Simulation summary

paramelaconite (Cu$_{4}$O$_{3}$), (112)-oriented surface, on: cation
functional: r2SCAN
adsorption energy of NH3 on a metal or metalloid ion: -1.71 eV

mercury(II) chromate [Pmn2$_{1}$, no. 31], (010)-oriented surface
functional: r2SCAN
adsorption energy of NH3 on a metal or metalloid ion: -0.57 eV

CaSn(BO$_{3}$)$_{2}$ [R$\bar{3}$, no. 148], (10$\bar{1}$4)-oriented surface, on: cation
functional: r2SCAN
adsorption energy of NH3 on a metal or metalloid ion: -1.52 eV

VSbO$_{5}$ [Cc, no. 9], (31$\bar{1}$)-oriented surface
functional: r2SCAN+U
remark: with the NH3 split
adsorption energy of NH3 on a metal or metalloid ion: -2.51 eV

NiMn$_{7}$O$_{16}$ [P2/m, no. 10], (201)-oriented surface, on: cation
functional: r2SCAN
adsorption energy of NH3 on a metal or metalloid ion: -1.96 eV

InCrTeO$_{6}$ [P$\bar{3}$1c, no. 163], (0001)-oriented surface
functional: r2SCAN+U
adsorption energy of NH3 on a metal or metalloid ion: -1.72 eV

trivanadium heptaoxide [P2$_{1}$/c, no. 14], (001)-oriented surface, on: cation
functional: r2SCAN+U
adsorption energy of NH3 on a metal or metalloid ion: -1.37 eV